{"formula": "Co2Te3", "sg": "R-3", "xc": "WC", "net spin moment [μB/atom]": 0.12}
{"formula": "Fe2CoPt2Ru3", "sg": "Pmm2", "xc": "GGA-PBEsol", "net spin moment [μB/atom]": 0.78}
{"formula": "SrPbRu2O6", "sg": "I-42m", "xc": "optB88-vdW", "net spin moment [μB/atom]": 0.28}
{"formula": "DyFeNi4", "sg": "P-6m2", "xc": "GGA-PBEsol", "net spin moment [μB/atom]": 1.45, "experiment": "DyFeNi4 (P6/mmm): saturation moment per atom 0.773 μB"}
{"formula": "Ca2Co10Bi3", "sg": "R3m", "xc": "GGA-PBE", "net spin moment [μB/atom]": 1.09}
{"formula": "MgCoCr4O8", "sg": "F-43m", "xc": "r²SCAN", "net spin moment [μB/atom]": 0.64}
{"formula": "Mo3ReS8", "sg": "P-6m2", "case": "+3% (0001) biaxial strain", "xc": "PBE+D3(BJ)", "net spin moment [μB/atom]": 0.04}
{"formula": "C15 ZrMn2", "sg": "Fd-3m", "case": "ferromagnetic configuration", "xc": "GGA-PBE", "net spin moment [μB/atom]": 0.51}
{"formula": "CoCu2Sn", "sg": "P4mm", "xc": "GGA-PBE", "net spin moment [μB/atom]": 0.25}
{"formula": "Fe6Co6PtNi", "sg": "P4mm", "case": "at 8 GPa", "xc": "LDA", "net spin moment [μB/atom]": 1.94}
{"formula": "Heusler Co2FeIn", "sg": "Fm-3m", "xc": "GGA-PBEsol", "net spin moment [μB/atom]": 1.27}
{"formula": "ordered Nb0.5Ta0.5VO4", "sg": "Pm", "xc": "GGA-PBE", "net spin moment [μB/atom]": 0.33}
{"formula": "CoNiSi", "sg": "F-43m", "xc": "LDA", "net spin moment [μB/atom]": 0.32}
{"formula": "MnPb", "sg": "P213", "xc": "r2SCAN+rVV10", "remark": "not the ground state", "net spin moment [μB/atom]": 1.94}
{"formula": "Mn5Rh8C4", "sg": "Amm2", "xc": "GGA-PBE", "net spin moment [μB/atom]": 0.30}
{"formula": "Co2ZrSnH6", "sg": "Amm2", "case": "+1.6% (001) biaxial strain", "xc": "r²SCAN", "net spin moment [μB/atom]": 0.28}